Calculated properties

When BaAg2SiSe3S (P1) is calculated with r2SCAN+rVV10, the field gradient Vzz (S) is 9.58 ×10²¹ V/m², the field gradient's asymmetry (S) is 0.80, the quadrupole coupling size (S) is 16.1 MHz and the highest NQR line (S) is 8.86 MHz.
When Nb2NiRuSn2 (I-42d) is calculated with DFT-r2SCAN, the energy of formation is -0.35 eV per atom.
We ran DFT-r2SCAN on CaMg2Ni2 (I4/mmm) and found that its energy of formation is -0.04 eV per atom.
When CaCu3O4 (Cmmm) is calculated with DFT-r2SCAN, the energy of formation is -1.33 eV per atom.
When La2TiPd3Ge4 (P-4m2) is calculated with DFT-r2SCAN (remark: metallic, and in good metals electrons carry most of the heat), the bulk over shear modulus is 2.80, the longitudinal sound speed is 4.58 km/s, the transverse sound speed is 2.25 km/s, the mean sound speed is 2.53 km/s, the Debye temperature is 279 K and the minimum lattice thermal conductivity is 0.69 W/(m K).
We ran DFT-r2SCAN on 99Ru Mössbauer spectroscopy of TaRu3Ga2 (P4/mmm) and found that its mean isomer shift against Ru metal is -0.40 mm/s.
We ran DFT-r2SCAN on Mg2HfZr9 (P4/mmm) and found that its interband ε2 (0.5 eV) is 90, its interband ε2 (0.75 eV) is 76, its interband ε2 (1 eV) is 54, its interband ε2 (1.25 eV) is 44, its interband ε2 (1.5 eV) is 30 and its interband ε2 (2 eV) is 21.
We ran DFT-r2SCAN on Sr2Au7Bi (P-4m2) and found that its plasma frequency is 4.16 eV, its rms Fermi velocity is 7.11 ×10⁵ m/s, its resistivity times mean free path is 21.3 ×10⁻¹⁶ Ω m², its lowest plasma frequency is 3.17 eV, its highest plasma frequency is 4.57 eV and its resistivity times mean free path along best axis is 18.2 ×10⁻¹⁶ Ω m².
We ran DFT-r2SCAN on Na3RuO5 (P3_121) and found that its electron mass (in the ab plane) is 26 m_e.
When Sc2Ru5B2Sb (P4/mbm) is calculated with DFT-r2SCAN, the colour CIELAB (L*) is 72, the colour CIELAB (a*) is 0.00, the colour CIELAB (b*) is -5 and the colour CIELAB (C*) is 5.
When Ni4Pt5Zn (P4/mmm) is calculated with DFT-r2SCAN, the interband ε2 (3 eV) is 12 and the interband ε2 (5 eV) is 5.6.
When CoGa2Se4 (I-4) is calculated with DFT-r2SCAN, the net moment is 0.00 μB per atom.
We ran r2SCAN+U on CePu4O10 (I4/mmm) and found that its sizes of spin moments (with spin-orbit coupling, Pu) is 3.45 μB.
When NbCoNiAl (F-43m) is calculated with DFT-r2SCAN (remark: metallic, and in good metals electrons carry most of the heat), the bulk over shear modulus is 2.28, the longitudinal sound speed is 6.34 km/s, the transverse sound speed is 3.34 km/s, the mean sound speed is 3.73 km/s, the Debye temperature is 470 K and the minimum lattice thermal conductivity is 1.3 W/(m K).
When CsPaH2Cl8 (P-1) is calculated with r2SCAN+rVV10, the nearest neighbours (H–Cl) is 1.29 Å, the nearest neighbours (Pa–Cl) is 2.54 Å and the nearest neighbours (Cs–Cl) is 3.63 Å.
We ran DFT-r2SCAN on Y2Co14Ga3 (R3m) and found that its energy of formation is -0.16 eV per atom.
When Ba2PdOsO6 (C2/m) is calculated with DFT-r2SCAN, the states at the Fermi level is 0.059 per eV per atom.
We ran r2SCAN+rVV10 on RbCuAsCl6 (C2) and found that its energy above hull is 86 meV/atom, its cohesive energy is 2.89 eV/atom and its density is 2.84 g/cm³.
When Cu6InAl (Pmm2) is calculated with DFT-r2SCAN, the reflectance (450 nm) is 32 %, the reflectance (550 nm) is 68 %, the reflectance (633 nm) is 87 % and the reflectance (650 nm) is 89 %.
When Ca2Mg2Ni15 (R-3m) is calculated with DFT-r2SCAN, the volume is 12.9 Å³ per atom.
When AcIrH4 (C2/c) is calculated with DFT-r2SCAN, the nearest neighbours (Ir–H) is 1.66 Å and the nearest neighbours (Ac–H) is 2.65 Å.
When CaVMnP2 (I-4m2) is calculated with DFT-r2SCAN, the resistivity times mean free path along worst axis is 41.5 ×10⁻¹⁶ Ω m² and the spin polarisation of current is -88 %.
We ran DFT-r2SCAN on Nb2FeRh9 (P4/mmm) and found that its resistivity times mean free path along worst axis is 13.4 ×10⁻¹⁶ Ω m² and its spin polarisation of current is -3 %.
We ran DFT-r2SCAN on La2MnPt3As4 (P-4m2) and found that its log moment slope with log volume is 0.50 and its hydrostatic bulk modulus is 117 GPa.